Simulation summary

1. magnesium mercury cadmium telluride MgHgCd2Te4 [I-42m]: strained cells' levels (r2SCAN, without spin-orbit coupling) electron deformation potential 4.8 eV
2. MgCd2Se2S [Cmc21]: strained cells' levels (r2SCAN, without spin-orbit coupling) electron deformation potential 3.5 eV
3. CdCu2GeSe3S [Cm]: strained cells' levels (r2SCAN, without spin-orbit coupling) electron deformation potential 5.5 eV
4. In2Ag2Te3S [C2], temperature: 600, bands: hse06, carriers: electrons, doping: 19: strained cells' levels (r2SCAN, without spin-orbit coupling) electron deformation potential 5.0 eV
5. ZnCd2Te2Se [Cmc21]: strained cells' levels (r2SCAN, without spin-orbit coupling) electron deformation potential 5.7 eV
6. HgAg2GeS4 [Pc]: strained cells' levels (r2SCAN, without spin-orbit coupling) electron deformation potential 5.0 eV
7. Zn3Rb2SiAs4 [C222]: strained cells' levels (r2SCAN, without spin-orbit coupling) electron deformation potential 4.7 eV
8. Bi2Se2S [R-3m]: strained cells' levels (r2SCAN, without spin-orbit coupling) electron deformation potential 4.7 eV
9. BaIn2As2 [P2/m], temperature: 300, bands: hse06, carriers: electrons, doping: 18: strained cells' levels (r2SCAN, without spin-orbit coupling) electron deformation potential 3.2 eV
10. indium aluminum phosphide In3AlP4 [P-43m]: strained cells' levels (r2SCAN, without spin-orbit coupling) electron deformation potential 6.4 eV
11. Bi3Mo2AsO12 [P1]: strained cells' levels (r2SCAN, without spin-orbit coupling) electron deformation potential 3.0 eV
12. Sc2WO6 [P42/mnm]: strained cells' levels (r2SCAN, without spin-orbit coupling) electron deformation potential 1.1 eV
13. MoTeSe [P-3m1]: strained cells' levels (r2SCAN, without spin-orbit coupling) electron deformation potential 1.8 eV
14. lutetium copper oxide LuCuO3 [Pnma]: strained cells' levels (r2SCAN, without spin-orbit coupling) electron deformation potential 1.5 eV
15. In4Se3S [Cm], temperature: 300, bands: hse06, carriers: electrons, doping: 19: strained cells' levels (r2SCAN, without spin-orbit coupling) electron deformation potential 3.7 eV
16. ZnCu2GeSe2S2 [C2]: strained cells' levels (r2SCAN, without spin-orbit coupling) electron deformation potential 6.0 eV
17. CdInPS [R3m]: strained cells' levels (r2SCAN, without spin-orbit coupling) electron deformation potential 5.1 eV
18. RuSi2 [Cmce]: strained cells' levels (r2SCAN, without spin-orbit coupling) electron deformation potential 2.5 eV
19. ScVO8Te2 [P21/c]: strained cells' levels (r2SCAN, without spin-orbit coupling) electron deformation potential 0.8 eV
20. zirconium selenide ZrSe2 [P-3m1]: strained cells' levels (r2SCAN, without spin-orbit coupling) electron deformation potential 3.2 eV
21. B2CS [I-42d]: strained cells' levels (r2SCAN, without spin-orbit coupling) electron deformation potential 5.8 eV
22. ThGeO4 [I41/amd]: strained cells' levels (r2SCAN, without spin-orbit coupling) electron deformation potential 4.7 eV
23. RbSn3As3 [Pnma]: strained cells' levels (r2SCAN, without spin-orbit coupling) electron deformation potential 2.1 eV
24. magnesium phosphide MgP2 [I4122]: strained cells' levels (r2SCAN, without spin-orbit coupling) electron deformation potential 2.2 eV
25. cadmium beryllium selenide CdBe2Se3 [Cmc21], temperature: 900, bands: hse06, carriers: electrons, doping: 19: strained cells' levels (r2SCAN, without spin-orbit coupling) electron deformation potential 5.0 eV
26. Cu2Al2SeS3 [C2]: strained cells' levels (r2SCAN, without spin-orbit coupling) electron deformation potential 4.3 eV
27. Bi2TeS2 [R-3m], temperature: 600, bands: hse06, carriers: electrons, doping: 19: strained cells' levels (r2SCAN, without spin-orbit coupling) electron deformation potential 3.1 eV
28. InAlSb2 [P-4m2]: strained cells' levels (r2SCAN, without spin-orbit coupling) electron deformation potential 7.3 eV
29. copper magnesium gallium selenide CuMg2GaSe4 [I-4], temperature: 600, bands: hse06, carriers: electrons, doping: 19: strained cells' levels (r2SCAN, without spin-orbit coupling) electron deformation potential 4.5 eV
30. bismuth magnesium telluride Bi2MgTe4 [R-3m]: strained cells' levels (r2SCAN, without spin-orbit coupling) electron deformation potential 2.4 eV
31. BeMgGe2As4 [I-4], temperature: 900, bands: hse06, carriers: electrons, doping: 19: strained cells' levels (r2SCAN, without spin-orbit coupling) electron deformation potential 2.3 eV
32. pyrite-type CdSe2: strained cells' levels (r2SCAN, without spin-orbit coupling) electron deformation potential 2.6 eV